First-principles data

gaseous LuS, name: lutetium monosulfide | ωB97X-D3(BJ) | internuclear separation R(Lu–S) 2.237 Å
gaseous LuS⁺, singlet, cation of: lutetium monosulfide | ωB97X-D3(BJ) | internuclear separation R(Lu–S) 2.174 Å